Compound  Case  Theory  Remark  Result
dangling bond of C3≡Si• type near the SiO$_2$ interface with both polar faces of 4H-SiC (model 2)  0.7 Å into the 4H-SiC from interface 1, the Si face, (0001), of 4H-SiC against SiO2, total charge 0, reaction: Si• + H2 → Si-H + H  HISS  one path at one site in one model; the same calculation in HSE06 missed its lab check  forward barrier 0.60 eV; reverse barrier 0.10 eV; reaction energy (final less initial state) 0.51 eV
N dangling bond (backed by three Al) near the interface of Al$_2$O$_3$ on Al$_{0.25}$Ga$_{0.75}$N(0001)  1.1 Å into the Al0.25Ga0.75N from interface 2, the N face, (000-1), of Al0.25Ga0.75N against Al2O3, total charge +1, reaction: among the atoms of N-H + H on an anion, a step that breaks N-H, Al-O and O-H and forms N-H and O-H  HISS  one path at one site in one model; a more direct path may be much lower; not checked against measurements  forward barrier 2.07 eV; reverse barrier 1.18 eV
regular Ga–O bond near the interface between amorphous In$_3$GaZn$_2$O$_8$ and amorphous Al$_2$O$_3$ on top of it  0.4 Å into the amorphous Al2O3 from interface 1, total charge 0, reaction: Ga-O + H2 → Ga-H + H-O  r²SCAN  one path at one site in one model; not checked against measurements  forward barrier 1.43 eV; reverse barrier 0.18 eV; reaction energy (final less initial state) 1.25 eV
•N≡Si2Ga center near the Si$_3$N$_4$ interface with polar GaN surfaces  1.3 Å into the amorphous Si3N4 from interface 1, the Ga face, (0001), of GaN against Si3N4, total charge +1, reaction: N-H + H on an anion → bare N + H2  r²SCAN  one path at one site in one model; more than one step, with one saddle converged; a lower spin state wasn't relaxed; no saddle lies above both ends; not checked against measurements  forward barrier 4.36 eV; reverse barrier 0.00 eV
host O atom near the interface of a-HfO$_2$ on a-In$_2$O$_3$  0.5 Å into the amorphous In2O3 from interface 2, total charge +1, reaction: O-H → H on another O, sought towards the channel's middle  r²SCAN  one path at one site in one model; not checked against measurements  forward barrier 0.39 eV
vacant O site near the interface of the HfO$_2$/SiO$_2$ stack on the (001) face of Si  0.4 Å into the amorphous SiO2 from interface 3, the second interface of SiO2 with HfO2, total charge +1, reaction: H in the O vacancy → the vacancy + H on a nearby anion  HSE  one path at one site in one model; not checked against measurements  forward barrier 2.01 eV; reverse barrier 0.97 eV; reaction energy (final less initial state) 1.04 eV
O vacancy in the interfacial region between Al$_2$O$_3$ and the Ga-terminated GaAs(001) substrate  5.8 Å into the amorphous Al2O3 from interface 1, the upper cation-terminated (001) face of GaAs against Al2O3, total charge +1, reaction: H in the O vacancy → the vacancy + H on a nearby anion  r²SCAN  one path at one site in one model; an end point may not be fully relaxed; not checked against measurements  forward barrier 2.22 eV; reverse barrier 0.28 eV; reaction energy (final less initial state) 1.94 eV
threefold-coordinated Ga atom with one dangling bond and three N neighbours, near the interface between SiO$_2$ and the polar faces of GaN  0.7 Å into the GaN from interface 1, the Ga face, (0001), of GaN against SiO2, total charge 0, reaction: Ga• + H2O → Ga-OH + H  RPBE  one path at one site in one model; the released atom ends up bonded, not free; more than one step, with one saddle converged; not checked against measurements  forward barrier 1.59 eV
a regular Ga-O bond near the interface of amorphous Al2O3 on amorphous InGa3Zn2O8  1.3 Å into the amorphous Al2O3 from interface 1, total charge 0, reaction: among the atoms of Ga-O + H2, a step that breaks H-H and forms O-H and Al-H  r²SCAN  one path at one site in one model; a more direct path may be much lower; a higher saddle may be missing; not checked against measurements  forward barrier 1.51 eV; reverse barrier 0.57 eV
a Si dangling bond (backed by two O and one Si) near the interface of SiO2 on Si(001) (model 2)  0.9 Å into the amorphous SiO2 from interface 1, total charge 0, reaction: Si• + HF → Si-F + H  HISS  one path at one site in one model; a route with other bond changes is lower; the released atom ends up bonded, not free; an end point may not be fully relaxed; more than one step, with one saddle converged; the path dips below its start; not checked against measurements  forward barrier 1.11 eV
V_O near the Si$_4$O$_5$N$_2$/Si(001) interface  1.9 Å into the amorphous Si4O5N2 from interface 1, total charge 0, reaction: among the atoms of Si-Si + H2O, a step that breaks Si-Si and O-H and forms Si-H and Si-H  r²SCAN  one path at one site in one model; a more direct path may be much lower; not checked against measurements  forward barrier 0.85 eV; reverse barrier 0.71 eV
oxygen vacancy near the a-HfO$_2$/a-InGaZnO$_4$ interface  0.8 Å into the amorphous InGaZnO4 from interface 1, total charge +2, reaction: H in the O vacancy + H on a nearby anion → the vacancy + H2  HISS  one path at one site in one model; not checked against measurements  forward barrier 1.47 eV; reverse barrier 0.51 eV; reaction energy (final less initial state) 0.97 eV
Si dangling bond (back-bonded to two Ge and one O) near the HfO$_2$/SiO$_2$/Si$_{0.75}$Ge$_{0.25}$(001) interface with Si$_{0.75}$Ge$_{0.25}$ strained to Si  0.4 Å into the Si0.75Ge0.25 from interface 4, the lower (001) face of Si0.75Ge0.25 against SiO2, total charge 0, reaction: Si-H → bare Si + H on a nearby anion  HISS  one path at one site in one model; the same calculation in HSE06 missed its lab check  forward barrier 2.90 eV
Si dangling bond backed by two Si and one O near the SiO$_2$/Si$_{0.75}$Ge$_{0.25}$(001) interface, with the Si$_{0.75}$Ge$_{0.25}$ strained to Si  0.7 Å into the Si0.75Ge0.25 from interface 2, total charge 0, reaction: Si-H + H′2 → Si-H′ + HH′  RPBE  one path at one site in one model; the same calculation in HSE06 missed its lab check  forward barrier 1.34 eV
an O vacancy near the interface of amorphous SiO2 on amorphous InGaZnO4  1.3 Å into the amorphous InGaZnO4 from interface 1, total charge +1, reaction: H in the O vacancy → the vacancy + H on a nearby anion  HSE  one path at one site in one model; not checked against measurements  forward barrier 1.52 eV
near-interface As dangling bond back-bonded to one Al, one Ga and one In in Al₂O₃/As-terminated In₀.₅Ga₀.₅As(001)  1.0 Å into the In0.5Ga0.5As from interface 2, the lower As-terminated (001) face of In0.5Ga0.5As against Al2O3, total charge 0, reaction: As-H + HF → As-F + H2  HISS  one path at one site in one model; an end point may not be fully relaxed; more than one step, with one saddle converged; the path dips below its start; not checked against measurements  forward barrier 1.06 eV
an O vacancy near the interface of amorphous HfO2 on amorphous Al2O3  1.9 Å into the amorphous HfO2 from interface 1, total charge +1, reaction: H in the O vacancy → the vacancy + H on a nearby anion  r²SCAN  one path at one site in one model; not checked against measurements  forward barrier 3.26 eV; reverse barrier 0.36 eV; reaction energy (final less initial state) 2.90 eV
a Ge dangling bond (backed by two Si and one Ge) near the interface of SiO2 on relaxed Si0.25Ge0.75(001)  1.4 Å into the Si0.25Ge0.75 from interface 1, total charge 0, reaction: Ge• + H2 → Ge-H + H  r²SCAN  one path at one site in one model; the released atom ends up bonded, not free; the same calculation in HSE06 missed its lab check  forward barrier 1.35 eV; reverse barrier 1.13 eV; reaction energy (final less initial state) 0.22 eV
threefold-coordinated Si atom with one dangling bond and three N neighbours, near the interface between Si$_3$N$_4$ and the polar faces of Al$_{0.25}$Ga$_{0.75}$N  5.1 Å into the amorphous Si3N4 from interface 2, the N face, (000-1), of Al0.25Ga0.75N against Si3N4, total charge 0, reaction: Si-H + H′2 → Si-H′ + HH′  r²SCAN  one path at one site in one model; not checked against measurements  forward barrier 2.28 eV
near-interface V_O, monoclinic HfO$_2$(001) on amorphous SiO$_2$  5.9 Å into the monoclinic HfO2 from interface 1, total charge 0, reaction: among the atoms of the O vacancy + H2, a step that breaks Hf-H, Hf-H and Hf-H and forms Hf-H and Hf-H  HSE  one path at one site in one model; a more direct path may be much lower; not checked against measurements  forward barrier 0.25 eV; reverse barrier 0.14 eV
regular In–O bond near the interface between amorphous InGaZn$_4$O$_7$ and amorphous HfO$_2$ on top of it  0.7 Å into the amorphous InGaZn4O7 from interface 2, total charge 0, reaction: among the atoms of In-O + HF, a step that breaks Ga-F, Zn-O, Zn-O, Zn-O, O-Hf, Hf-O, Hf-O and O-H and forms Zn-F, Zn-O, Zn-O, O-Hf, O-Hf, Hf-O, Hf-O and O-H  r2SCAN+rVV10  one path at one site in one model; a more direct path may be much lower; an end point may not be fully relaxed; may include a change elsewhere in the stack; more than one step, with one saddle converged; not checked against measurements  forward barrier 1.10 eV; reverse barrier 0.92 eV
O3≡Ge• dangling bond near the GeO$_2$/Ge(001) interface  3.7 Å into the amorphous GeO2 from interface 2, total charge 0, reaction: Ge• + HCl → Ge-Cl + H  r²SCAN  one path at one site in one model; the released atom ends up bonded, not free; an end point may not be fully relaxed; more than one step, with one saddle converged; the path dips below its start; not checked against measurements  forward barrier 1.32 eV
regular Ga–O bond near the interface between amorphous InGa$_3$Zn$_2$O$_8$ and amorphous HfO$_2$ on top of it  2.2 Å into the amorphous InGa3Zn2O8 from interface 1, total charge 0, reaction: Ga-O + H2 → Ga-H + H-O  HISS  one path at one site in one model; the bonds that change differ from those named; not checked against measurements  forward barrier 1.39 eV; reverse barrier 1.59 eV; reaction energy (final less initial state) -0.20 eV
regular In–O bond near the interface between amorphous InGaZn$_4$O$_7$ and amorphous Al$_2$O$_3$ on top of it  2.0 Å into the amorphous InGaZn4O7 from interface 2, total charge 0, reaction: In-O + H2 → In-H + H-O  HISS  one path at one site in one model; not checked against measurements  forward barrier 0.64 eV; reverse barrier 0.74 eV; reaction energy (final less initial state) -0.10 eV
regular Hf-O bond near the interface of HfO2 on Si(001)  1.7 Å into the amorphous HfO2 from interface 1, the upper (001) face of Si against HfO2, total charge 0, reaction: among the atoms of Hf-O + H2, a step that breaks Si-O and H-H and forms Si-H, O-Hf and O-H  RPBE  one path at one site in one model; a more direct path may be much lower; an end point may not be fully relaxed; more than one step, with one saddle converged; the path dips below its start; not checked against measurements  forward barrier 2.18 eV
Si3≡Si• dangling bond near the Si$_2$N$_2$O/Si(001) interface  1.0 Å into the Si from interface 2, total charge +1, reaction: Si-H + H on an anion → bare Si + H2  HSE  one path at one site in one model; the H2 is bound to the site; this method missed its lab check  forward barrier 0.80 eV; reverse barrier 0.17 eV; reaction energy (final less initial state) 0.62 eV